Calculated properties

NaCuHfSe3 (100) in #62 by DFT (r2SCAN) → E_surf 0.3 J/m²
Nb(SeO3)F3 (10-12) in #143 by r²SCAN+rVV10 → E_surf 0.4 J/m²
chalcopyrite BeSnAs2 in I-42d, (110) surface by DFT (r2SCAN) → E_surf 0.8 J/m²
CuHgTeBr (001) in #51 by DFT (r2SCAN) → E_surf 0.1 J/m²
Ca3V2O8 (11-23) in #166 by r²SCAN+rVV10 → E_surf 0.8 J/m²
Rh4GaGeAs2 in P1, (01-1) surface by r²SCAN+rVV10 → E_surf 1.1 J/m²
BaIrSi3 (103) in #107 by DFT (r2SCAN) → E_surf 1.0 J/m²
CaSi(BO3)2 (11-26) in #148 by DFT (r2SCAN) → E_surf 0.9 J/m²
CaCu2SnSe4 in I-4, (121) surface by DFT (r2SCAN) (remark: may be polar) → E_surf 0.4 J/m²
Zr6Pd16Si7 (11-20) in #160 by DFT (r2SCAN) → E_surf 1.6 J/m²
Hf2Ti6WN9 (01-12) in #160 by DFT (r2SCAN) → E_surf 1.4 J/m²
SrBeF4 (110) in #14 by DFT (r2SCAN) → E_surf 0.5 J/m²